First-principles data

When the reaction Ir(MeCp)(chd)* → Ir(chd)* + (MeCp)* on Ir(211) precovered with 5.5 H per nm² (1.82 nm² cell, chd: 1,3-cyclohexadiene) is calculated with r2SCAN+rVV10//rev-vdW-DF2 (remark: the same calculation in rev-vdW-DF2 missed its lab check on clean surfaces' barriers), the E_TS relative to the gas-phase reactant is -4.08 eV. We ran optB88-vdW//rev-vdW-DF2 on the dissociation of adsorbed HCHO into adsorbed HCO and H on F-precovered Mo(110) (10.7 F atoms per nm²) (A = 1.12 nm²) (remark: the same calculation in rev-vdW-DF2 missed its lab check on clean surfaces' barriers; the layer has a lower arrangement that the search missed; the layer rearranges into a higher form than its reference, and a lower one may exist; any barrier to entering the layer is left out) and found that its E_TS relative to the gas-phase reactant is -1.49 eV. We ran RPBE//rev-vdW-DF2 on the reaction MoO2Br2* → MoOBr2* + O* on Si-terminated Mo3Si(110) precovered with 7.4 CH3 per nm² (1.35 nm² cell) (remark: the layer has a lower arrangement that the search missed; the layer rearranges into a higher form than its reference, and a lower one may exist) and found that its E_TS relative to the gas-phase reactant is 2.48 eV and its coverage-induced shift of the transition-state energy from its clean-surface value, both relative to the gas phase is 3.10 eV. We ran r2SCAN+rVV10//rev-vdW-DF2 on the reaction Rh(acac)3* → Rh(acac)2* + acac* on Rh(111) precovered with 0.6 acac per nm² (1.57 nm² cell, acac: acetylacetonate) (remark: the same calculation in rev-vdW-DF2 missed its lab check on clean surfaces' barriers; any barrier to entering the layer is left out; an earlier saddle may be higher; the slab's lower magnetic state isn't used) and found that its E_TS relative to the gas-phase reactant is -1.64 eV. We ran r2SCAN+rVV10//rev-vdW-DF2 on the reaction SiCl4* → SiCl3* + Cl* on Si-terminated tetragonal WSi2(112) precovered with 8.0 Cl per nm² (1.24 nm² cell) (remark: the same calculation in rev-vdW-DF2 missed its lab check on clean surfaces' barriers; the layer has a lower arrangement that the search missed; the barrier may be too high, as the path starts above the reactants' lowest state; the surface itself rearranges; the layer rearranges into a higher form than its reference, and a lower one may exist; may include a further rebuilding of the surface) and found that its E_TS relative to the gas-phase reactant is 2.86 eV. We ran RPBE//rev-vdW-DF2 on the elementary step Si2H6(ads) → SiH3SiH2(ads) + H(ads) on CO-precovered (5.7 nm⁻²) δ-Ni2Si(100) with Ni termination, indexed in the b < a < c setting (A = 1.05 nm²) and found that its E_TS relative to the gas-phase reactant is 0.07 eV and its coverage-induced shift of the transition-state energy from its clean-surface value, both relative to the gas phase is 2.09 eV. When the decomposition of chemisorbed or physisorbed SiFI3 to surface-bound SiFI2 and I on Co/Si-terminated CoSi2(110) is calculated with RPBE//rev-vdW-DF2, the E_TS relative to the gas-phase reactant is 0.48 eV. We ran rev-vdW-DF2 on the reaction Ti(N(CH3)2)2Cl2* → Ti(N(CH3)2)Cl2* + N(CH3)2* on Al-terminated γ-TiAl(110) precovered with 7.3 Cl per nm² (A = 1.37 nm²) (remark: this method missed its lab check on clean surfaces' barriers; the layer has a lower arrangement that the search missed; the surface itself rearranges; counts from the reactant's rearranged layer; the top may be too high, as its layer is in a higher form than the reactant's; the search may have missed a lower arrangement of the layer; may include a further rebuilding of the surface; the layer is metastable; any barrier to entering the layer is left out) and found that its E_TS relative to the gas-phase reactant is -0.07 eV. When CH3CH2I(ads) → CH3CHI(ads) + H(ads) on Ru(0001) at a CO precoverage of 9.8 nm⁻² (A = 1.02 nm²) is calculated with optB88-vdW//rev-vdW-DF2 (remark: the same calculation in rev-vdW-DF2 missed its lab check on clean surfaces' barriers; any barrier to entering the layer is left out; further bonds break past the saddle), the E_TS relative to the gas-phase reactant is -0.05 eV. When Ni(N,N'-diisopropylacetamidinate)2* → Ni(CH3CH(CH2)NC(CH3)NCH(CH3)CH3)(N,N'-diisopropylacetamidinate)* + H* on Al/Ni-terminated NiAl(110) precovered with 1.8 CH3CH(CH2)CH3 per nm² (1.64 nm² cell, iPr-amd: N,N'-diisopropylacetamidinate) is calculated with r2SCAN+rVV10//rev-vdW-DF2 (remark: the same calculation in rev-vdW-DF2 missed its lab check on clean surfaces' barriers; any barrier to entering the layer is left out), the E_TS relative to the gas-phase reactant is -0.82 eV. We ran rev-vdW-DF2 on the reaction PtCl2(CO)2* → PtCl2(CO)* + CO* on Si-terminated PtSi(011) (axes b < a < c) precovered with 17.7 Pt per nm² (A = 1.58 nm²) (remark: this method missed its lab check on clean surfaces' barriers; the surface itself rearranges) and found that its E_TS relative to the gas-phase reactant is -2.69 eV. When the reaction AlH3(N(CH3)3)* → AlH3* + N(CH3)3* on Al-terminated Al3Ti(110) precovered with 10.0 Cl per nm² (A = 1.4 nm²) is calculated with optB88-vdW//rev-vdW-DF2 (remark: the same calculation in rev-vdW-DF2 missed its lab check on clean surfaces' barriers; the layer has a lower arrangement that the search missed; the barrier may be too high, as the path starts above the reactants' lowest state; the saddle has no imaginary mode on a rigid slab; the surface itself rearranges; the layer rearranges into a higher form than its reference, and a lower one may exist; may include a further rebuilding of the surface), the E_TS relative to the gas-phase reactant is 0.46 eV and the coverage-induced shift of the transition-state energy from its clean-surface value, both relative to the gas phase is 1.31 eV. We ran rev-vdW-DF2 on the reaction RuH2(PF3)4* → RuH(PF3)4* + H* on Al/Ru-terminated RuAl(110) (remark: this method missed its lab check; an earlier saddle may be higher; further bonds break past the saddle; the top lies below the separated reactants or products) and found that its E_TS relative to the gas-phase reactant is -1.22 eV. We ran rev-vdW-DF2 on the dissociation Si3H8* → SiH3SiH2SiH2* + H* on the mixed Ru/Si-terminated RuSi(110) surface (CsCl structure) precovered with 3.1 PF3 per nm² (A = 0.97 nm²) (remark: this method missed its lab check on clean surfaces' barriers; the top lies below the separated reactants or products) and found that its E_TS relative to the gas-phase reactant is -2.30 eV and its coverage-induced shift of the transition-state energy from its clean-surface value, both relative to the gas phase is 0.83 eV. We ran rev-vdW-DF2 on the reaction Ni(CH2CHCH2)(Cp)* → Ni(CH2CHCH2)* + (Cp)* on Ni/Si-terminated NiSi(111) precovered with 7.8 Ni per nm² (A = 1.16 nm²) (remark: this method missed its lab check on clean surfaces' barriers; only an estimate, as no saddle converged) and found that its E_TS relative to the gas-phase reactant is -3.60 eV. When dissociation of adsorbed SiH2I2 into SiHI2* and H* on Si-terminated NiSi2(111) bearing 1.7 PF3 per nm² (A = 1.15 nm²) is calculated with r2SCAN+rVV10//rev-vdW-DF2 (remark: the same calculation in rev-vdW-DF2 missed its lab check on clean surfaces' barriers; any barrier to entering the layer is left out), the E_TS relative to the gas-phase reactant is -0.01 eV. When the breakdown of surface-bound AlH(CH3)2 to adsorbed AlH(CH3) and CH3 fragments on Al-terminated θ-CuAl2(001) precovered with 9.6 × 10¹⁴ Cl atoms/cm² (A = 1.46 nm²) is calculated with optB88-vdW//rev-vdW-DF2 (remark: the same calculation in rev-vdW-DF2 missed its lab check on clean surfaces' barriers; the layer has a lower arrangement that the search missed; the barrier may be too high, as the path starts above the reactants' lowest state; the surface itself rearranges; the layer rearranges into a higher form than its reference, and a lower one may exist; may include a further rebuilding of the surface; any barrier to entering the layer is left out), the E_TS relative to the gas-phase reactant is -0.14 eV. We ran RPBE//rev-vdW-DF2 on the elementary step TaI5* → TaI4* + I* on the Si termination of TaSi2(10-12) at 7.9 nm⁻² Cl precoverage (A = 1.53 nm²) (remark: the surface itself rearranges; counts from the reactant's rearranged layer; the top may be too high, as its layer is in a higher form than the reactant's; may include a further rebuilding of the surface; any barrier to entering the layer is left out; only an estimate, as no saddle converged) and found that its E_TS relative to the gas-phase reactant is 1.40 eV. We ran r2SCAN+rVV10//rev-vdW-DF2 on the elementary step Si2H6* → SiH3SiH2* + H* on the Si termination of NbSi2(10-12) at 6.5 nm⁻² Br precoverage (A = 1.53 nm²) (remark: the same calculation in rev-vdW-DF2 missed its lab check on clean surfaces' barriers; the saddle has no imaginary mode on a rigid slab; the surface itself rearranges; any barrier to entering the layer is left out; DFT didn't follow the whole path) and found that its E_TS relative to the gas-phase reactant is 0.37 eV. When the reaction MoH2Cp2* → MoH2(cyclo[CCHCHCHCH])(Cp)* + H* on Si-terminated tetragonal MoSi2(112) precovered with 6.1 Cl per nm² (A = 1.65 nm²) is calculated with RPBE//rev-vdW-DF2 (remark: the surface itself rearranges; the layer rearranges into a higher form than its reference, and a lower one may exist; the search may have missed a lower arrangement of the layer; may include a further rebuilding of the surface), the E_TS relative to the gas-phase reactant is 3.91 eV. We ran RPBE//rev-vdW-DF2 on the reaction AlH(CH3)2* → AlH(CH3)* + CH3* on the Al/Ir termination of IrAl(110) precovered by Cl at 7.8 per nm² (A = 1.02 nm²) (remark: the saddle has no imaginary mode on a rigid slab; the surface itself rearranges; the layer rearranges into a higher form than its reference, and a lower one may exist; the barrier may be too low, as DFT didn't follow the whole path; any barrier to entering the layer is left out) and found that its E_TS relative to the gas-phase reactant is 0.30 eV. We ran rev-vdW-DF2 on the reaction Sc(N(CH3)2)3* → Sc(CH3NCH2)(N(CH3)2)2* + H* on Al/Sc-terminated Al3Sc(111) precovered with 3.4 N(CH3)2 per nm² (A = 2.03 nm²) (remark: this method missed its lab check on clean surfaces' barriers; the surface itself rearranges; the layer rearranges into a higher form than its reference, and a lower one may exist) and found that its E_TS relative to the gas-phase reactant is -0.36 eV and its coverage-induced shift of the transition-state energy from its clean-surface value, both relative to the gas phase is 1.65 eV. When the SiH2I2* → SiHI2* + H* step on IrSi(011) with Si termination, axes b < a < c, and 5.1 F per nm² preadsorbed (A = 1.57 nm²) is calculated with rev-vdW-DF2 (remark: this method missed its lab check on clean surfaces' barriers; any barrier to entering the layer is left out; the saddle is mainly another motion than the bond's breaking), the E_TS relative to the gas-phase reactant is -0.80 eV.